Computed values

r²SCAN predicts that a Zn atom (neighbours O at 2.00, 2.01, 2.07, 2.11 and 2.12 Å; nearest metal Zn at 3.08 Å) in amorphous InGaZnO4 (cooled at 3 K/ps) (defect-free, quenched sample 1) (remark: not checked against measurements; a learned potential made the glass) has an initial-state Zn 1s binding-energy shift (relative to its element's mean in the defect-free film) of -0.16 eV.